Relaxed structures from a DFT study of these cases:
- bulk wurtzite Al0.67Sc0.33N; ordered alloy with zigzag chains of the rarer cation, stress-free
- bulk rock-salt TiN; stress-free
- a shorted capacitor of wurtzite Al0.67Sc0.33N (0001) between Ti-ended TiN(111) electrodes; 8 cation planes thick, ordered alloy with zigzag chains of the rarer cation, rock-salt TiN strained to fit the film, abrupt single-domain model

They can include metastable forms, forms that only their symmetry keeps from distorting, and reference structures, such as a clean host or a free molecule. Many lattices were held, and may come from another functional. Learned potentials proposed many of the starting structures, and made any amorphous part.

A periodic stack of film and electrode (16 Al, 36 N, 4 Nb, 8 Sc and 12 Ti atoms), relaxed in r2SCAN+rVV10 with its third lattice vector free:
76
Lattice="5.6364 0 0 -2.8182 4.9051 0 -1.2194 2.4547 30.2911" pbc="T T T"
N 2.946 1.832 1.773
N 0.13 3.056 1.775
N 2.662 4.895 2.106
Sc -0.851 4.896 2.277
Al -0.944 1.683 2.47
Al 1.875 3.203 2.472
N 4.607 1.792 4.323
N 1.789 3.093 4.324
N -0.764 4.896 4.441
Sc 2.777 4.896 4.797
Al 2.834 1.659 4.938
Al 0.016 3.227 4.937
N 2.903 1.764 6.807
N 0.085 3.122 6.807
N 2.679 4.895 6.952
Al 4.689 1.664 7.409
Al 1.871 3.222 7.409
Sc -0.882 4.895 7.354
N 4.615 1.766 9.285
N 1.797 3.121 9.285
N -0.799 4.896 9.486
Al 2.835 1.675 9.902
Al 0.016 3.212 9.902
Sc 2.752 4.896 9.854
N 2.913 1.776 11.774
N 0.096 3.113 11.774
N 2.678 4.897 11.994
Sc -0.857 4.897 12.325
Al 4.686 1.683 12.405
Al 1.868 3.206 12.405
N 4.603 1.79 14.275
N 1.786 3.101 14.275
N -0.775 4.897 14.465
Sc 2.754 4.898 14.774
Al 2.835 1.674 14.909
Al 0.017 3.214 14.909
N 2.904 1.791 16.795
N 0.086 3.096 16.794
N 2.621 4.896 16.867
Al 4.687 1.643 17.404
Al 1.869 3.246 17.379
Sc -0.92 4.896 17.369
Nb 3.332 2.421 20.036
Nb 0.497 2.46 20.034
Nb 1.951 4.905 19.994
Nb -0.888 4.893 20.228
N -0.903 3.236 21.505
N 1.922 3.264 21.467
N -2.32 5.73 21.495
N 0.542 5.717 21.502
Ti 0.521 4.07 22.767
Ti 3.326 4.078 22.768
Ti -0.895 6.543 22.769
Ti 1.924 6.531 22.768
N 0.519 2.446 24.02
N 3.333 2.445 24.031
N -0.896 4.896 24.016
N 1.921 4.893 24.03
Ti -0.887 3.26 25.297
Ti 1.918 3.251 25.303
Ti -2.299 5.72 25.298
Ti 0.508 5.708 25.295
N 3.326 4.08 26.532
N 1.922 6.56 26.547
N 0.531 4.074 26.574
N -0.902 6.52 26.562
Ti 3.32 2.453 27.749
Ti 0.529 2.436 27.823
Ti -0.906 4.869 27.761
Ti 1.945 4.962 27.764
N 3.317 4.217 29.399
N 0.489 5.554 29.362
N 0.741 2.443 30.029
Al 1.565 4.101 30.22
Al -1.266 5.679 30.223
Sc 1.495 7.341 30.246

A periodic stack of film and electrode (16 Al, 36 N, 4 Nb, 8 Sc and 12 Ti atoms), relaxed in r2SCAN+rVV10 with its third lattice vector free:
76
Lattice="5.6364 0 0 -2.8182 4.9051 0 -2.6498 0.0179 30.2671" pbc="T T T"
N 2.957 1.849 1.781
N 0.13 3.074 1.771
N -0.149 0.012 2.116
Sc 1.976 0.01 2.29
Al -0.938 1.705 2.482
Al 1.879 3.222 2.472
N -1.024 1.811 4.333
N 1.792 3.112 4.326
N 2.059 0.009 4.45
Sc -0.038 0.008 4.807
Al 2.839 1.679 4.945
Al 0.022 3.245 4.947
N 2.909 1.786 6.815
N 0.092 3.142 6.816
N -0.134 0.011 6.96
Sc 1.942 0.011 7.364
Al -0.942 1.684 7.42
Al 1.877 3.243 7.421
N -1.015 1.786 9.298
N 1.803 3.142 9.299
N 2.025 0.012 9.494
Sc -0.059 0.012 9.869
Al 2.84 1.694 9.918
Al 0.022 3.234 9.917
N 2.917 1.794 11.79
N 0.099 3.135 11.789
N -0.133 0.012 12.01
Sc 1.967 0.012 12.352
Al -0.946 1.704 12.421
Al 1.872 3.226 12.422
N -1.03 1.811 14.289
N 1.788 3.119 14.289
N 2.047 0.012 14.494
Sc -0.065 0.013 14.792
Al 2.841 1.698 14.928
Al 0.022 3.231 14.931
N 2.912 1.819 16.808
N 0.093 3.112 16.813
N -0.2 0.015 16.878
Sc 1.904 0.015 17.364
Al -0.946 1.664 17.408
Al 1.875 3.269 17.407
Ti 0.507 2.496 19.946
Ti -3.672 4.915 19.902
Ti -2.33 2.448 19.954
Ti 1.926 0.016 20.142
N -2.281 0.834 21.197
N 0.5 0.848 21.194
N -3.716 3.293 21.189
N -0.908 3.268 21.204
Ti -0.896 1.651 22.437
Ti 1.923 1.662 22.45
Ti 0.522 4.101 22.446
Ti -2.316 4.106 22.452
N -0.899 0.019 23.729
N 1.923 0.018 23.73
N -2.307 2.472 23.735
N 0.511 2.469 23.737
Ti -2.307 0.836 24.995
Ti 0.508 0.834 25.001
Ti -3.719 3.289 25
Ti -0.9 3.288 24.982
N -0.881 1.653 26.268
N 1.913 1.653 26.26
N -2.315 4.092 26.259
N 0.51 4.136 26.266
Nb -2.297 2.458 27.648
Nb -0.876 0.03 27.735
Nb 0.495 2.527 27.657
Nb -0.914 4.902 27.653
N 1.884 1.796 29.35
N -0.916 3.199 29.427
N -0.692 0.045 30.028
Sc 2.89 0.049 30.237
Al 0.121 1.708 30.204
Al -2.684 3.294 30.19
